DFT results

ordered Sn0.5Ge0.5Se0.5Te0.5 (11-20) [R3m, No. 160] (6.3 Å film) was studied in DFT (PBE), where its electron affinity (EA) equals 4.13 eV.